- vacuum-separated HfO2 (111) slab containing 8 cation layers and constructed from the monoclinic structure (space group P21/c), lateral cell dimensions optimized, as-cut areas used, no adsorbates: one-shot HSE06 on r2SCAN+rVV10 orbitals and geometries (remark: not checked against measurements; the k-mesh can miss a band edge) ionisation potential averaged over the two faces 7.97 eV, electron affinity averaged over both surfaces 2.33 eV, calculated energy gap (counting any surface states) 5.64 eV
- Si0.5Ge0.5(100), with OH on each dimer's Si and H on its Ge, on alternate sides of the row, after replacing 0.8 OH per nm² by Cl, removal of one surface atom as GeCl(g), surface area of 1.23 nm² per cell: r2SCAN+rVV10 (remark: not checked against measurements; an upper bound; one random arrangement of the alloy) E_rem, lowest value among the sites found, any ligands sourced from the surface 5.45 eV
- NaCl-type SrO–BaO superlattice with (001) orientation, 3/1 cation-plane stacking, zero stress, P4/mmm symmetry: r2SCAN+rVV10 (remark: not checked against measurements) avg. bond distance for Sr 2.608 Å, shortest Sr bond length 2.514 Å, effective CN of Sr atoms 5.9, maximum displacement d_max of Sr from its ideal site 0.08 Å, avg. bond distance for Ba 2.657 Å, shortest Ba bond length 2.627 Å
- the reaction Ni(CH3N(CH3)CH2C(CH3)O)* → Ni* + CH3N(CH3)CH2C(CH3)O* on Ni(111): rev-vdW-DF2 (remark: close to its periodic image, so may depend on the cell's size) nickel-oxygen distance in the activated complex (bond being broken) 2.56 Å, imaginary frequency of the transition state (magnitude, rigid slab) 24 cm-1, net Bader charge on the adsorbate in the activated complex -0.45 e, zero-point energy contribution to the forward activation barrier -0.01 eV
- Cu2O(100) with bridging OH at an areal density of 5.6/nm², standing in for copper's native oxide, reaction CoCp(CO)2 → Co(C5H5)(CO)* + CO (CoCp(CO)2 = dicarbonyl(cyclopentadienyl)cobalt), A = 1.43 nm² per cell: HSE06-D3(BJ)//r2SCAN+rVV10 (remark: not checked against measurements; a structure isn't fully relaxed) ΔE, separated reactants → adsorbed products 0.40 eV, E(separated products) − E(separated reactants) 0.68 eV, E_des of the gaseous product 0.28 eV
- Si(100)-(2×1) with the dangling bond of every dimer atom saturated by one H, Ga atom (in C2H6Ga; bonded to 2 C, and to Si of the surface) of the adsorbed product of the step Si-H* + GaMe3 → Si-GaMe2* + CH4, at a coverage of 0.85/nm²: r2SCAN+rVV10 (remark: the product may have lower forms) gallium–carbon bond length 1.96 Å, Ga(adsorbate)-Si(surface) bond distance 2.40 Å, z coordinate relative to the highest non-hydrogen atom of the slab without adsorbate 2.3 Å
- AlTi (P4/mmm, tetragonal), S hopping between interstitial positions, H2S/H2 atmosphere with 1 bar of each gas, along the fastest direction [001], extrapolated from the dilute regime assuming no compound forms: PBEsol + harmonic transition-state theory on rescaled r2SCAN geometries and vibrations (remark: not checked against measurements; run without spin, though r2SCAN would give the crystal moments) log₁₀[Φ/(atoms m⁻¹ s⁻¹)] at 100 °C -9.5, log₁₀[Φ/(atoms m⁻¹ s⁻¹)] at 400 °C 3.8, log₁₀[Φ/(atoms m⁻¹ s⁻¹)] at 800 °C 10.1
- bare Mo(110), O atom (bonded to C and Si) of intact adsorbed Si(OEt)4, coverage 0.89 per nm²: r2SCAN ΔSCF on r2SCAN+rVV10 geometries (remark: its lab check passed, but had no case like this; partly dissociated, with a bond stretched by over 18%; the hole is probably overscreened in this small cell) O 1s core-level binding energy relative to EF (calibrated against one experimental peak) 532.23 eV